First-principles data

Mg2Al2S3Te2 (P-3m1, #164), sheet, 2-layer-thick film | r²SCAN+rVV10 | calculated smallest direct gap 3.255 eV
Co2Al5 (P63/mmc, #194), Rh substituting for Co (6-fold site), 1/8 substitution | vdW-DF (remark: doubtful: it includes the strain energy of another functional's geometry) | substitution energy -0.61 eV